monoclinic K₂LaSmSe₄ (P2/m, #10) / r²SCAN+rVV10 shifted to the HSE06 gap / zero-frequency electronic refractive index: 2.27 / high-frequency dielectric constant ε_∞: 5.17 / n at 589 nm: 2.43 / double refraction at long wavelengths: 0.134 / birefringence at a wavelength of 589 nm: 0.183 / V_d: 10
LiGaV4O8 (I-4) / r²SCAN+U shifted to the HSE06 gap / zero-frequency electronic refractive index: 2.16 / high-frequency dielectric constant ε_∞: 4.65 / n at 589 nm: 2.29 / double refraction at long wavelengths: 0.124 / birefringence at a wavelength of 589 nm: 0.202 / V_d: 7.6
tetragonal Rb₂ReI₂Br₄ (I4/m, #87) / r²SCAN+rVV10 shifted to the HSE06 gap / zero-frequency electronic refractive index: 2.05 / high-frequency dielectric constant ε_∞: 4.22 / n at 589 nm: 2.19 / double refraction at long wavelengths: 0.113 / birefringence at a wavelength of 589 nm: 0.169 / lowest photon energy with direct absorption coefficient α_dir ≥ 1 μm⁻¹: 2.86 eV
trigonal Rb₂GdTbS₄ (P3̄m1, #164) / r²SCAN+rVV10 shifted to the HSE06 gap / zero-frequency electronic refractive index: 2.17 / high-frequency dielectric constant ε_∞: 4.69 / n at 589 nm: 2.27 / double refraction at long wavelengths: 0.091 / birefringence at a wavelength of 589 nm: 0.116 / V_d: 15
monoclinic AgHg₄F₁₀ (C2/m, #12) / r²SCAN shifted to the HSE06 gap / zero-frequency electronic refractive index: 1.78 / high-frequency dielectric constant ε_∞: 3.18 / n at 589 nm: 1.84 / double refraction at long wavelengths: 0.081 / birefringence at a wavelength of 589 nm: 0.101 / lowest photon energy with direct absorption coefficient α_dir ≥ 1 μm⁻¹: 2.90 eV
triclinic C₁₃H₁₂ClNO₃S (P1̄, #2) / r²SCAN+rVV10 shifted to the HSE06 gap / zero-frequency electronic refractive index: 1.76 / high-frequency dielectric constant ε_∞: 3.11 / n at 589 nm: 1.81 / double refraction at long wavelengths: 0.226 / birefringence at a wavelength of 589 nm: 0.245 / V_d: 23
spinel zinc indate / r²SCAN shifted to the HSE06 gap / zero-frequency electronic refractive index: 1.97 / high-frequency dielectric constant ε_∞: 3.86 / n at 589 nm: 2.02 / V_d: 21 / lowest photon energy with direct absorption coefficient α_dir ≥ 1 μm⁻¹: 3.42 eV / calculated E_onset − E_g: 0.47 eV
orthorhombic CaLaCuTeSe₂ (Cmcm, #63) / r²SCAN+rVV10 shifted to the HSE06 gap / zero-frequency electronic refractive index: 2.66 / high-frequency dielectric constant ε_∞: 7.10 / n at 589 nm: 2.99 / double refraction at long wavelengths: 0.064 / birefringence at a wavelength of 589 nm: 0.041 / lowest photon energy with direct absorption coefficient α_dir ≥ 1 μm⁻¹: 2.31 eV